crystal	symmetry	case	method	remark	energy of formation [eV/atom]
ε-InSe	-	isolated sheet, 1 layer	r2SCAN	doubtful: it includes the strain energy of another functional's geometry	-0.66
TiSn4S10	C2/m	sheet, 1 layer	PBE+D3(BJ)	-	-0.61
Ga3AsP2	Cc, monoclinic	-	PBEsol+D3	-	-0.38
PbSnSeTe	R3m, rhombohedral	-	revPBE	doubtful: it includes the strain energy of another functional's geometry	-0.37
ZrSn3Si4S2O14	Pm	-	MACE-MPA-0 (machine-learned potential)	-	-2.15
Ga2Al3P2As3	Imm2	-	PBEsol	-	-0.42
W2CoNi	Pmmm, orthorhombic	-	PBE	-	0.04
Rb3BrI2	P4/mmm	-	PET-OMAD-S (machine-learned potential)	-	-1.65
SnPbFeTaO6	F-43m, cubic	-	r2SCAN	not the ground state; doubtful: it includes the strain energy of another functional's geometry	-1.95
In6Te2Se3S	Cm, monoclinic	-	PBE+D3(BJ)	-	-0.41
InGa2AlAs4	Cm, monoclinic	-	SevenNet-l3i5 (machine-learned potential)	-	-0.35
SiC2O6	C222, orthorhombic	-	PBEsol	-	-1.42
InGa3Se4	Cm	sheet, 1 layer	optB88-vdW	doubtful: it includes the strain energy of another functional's geometry	-0.48
TiNbN2	Pmm2, orthorhombic	-	r2SCAN	-	-1.47
Co3Ni2Cu	P-3m1, trigonal	-	LAK	doubtful: it includes the strain energy of another functional's geometry	0.02
ordered Mg0.75Zn0.25Se	P-43m, cubic	-	PBE	-	-1.11
Cs2SnI6	Fm-3m	-	BLYP	-	-0.98
MnZnCl4	C2/m, monoclinic	isolated sheet, 1 layer	r²SCAN+rVV10	doubtful: it includes the strain energy of another functional's geometry	-1.49
SrHfBi6	P4/mmm	-	LDA	-	-0.21
La2YAlO6	R-3, rhombohedral	-	MACE-MPA-0 (machine-learned potential)	-	-3.47
LaYO3	P-3m1	-	LDA	-	-3.77
SnPb2SiCGe3	Amm2, orthorhombic	-	PBE	doubtful: it includes the strain energy of another functional's geometry	0.51
CdHgSeTe	R3m, rhombohedral	-	PBE+D3	doubtful: it includes the strain energy of another functional's geometry	-0.28
MgZnSn6O8	-	isolated sheet	PBEsol	-	-1.39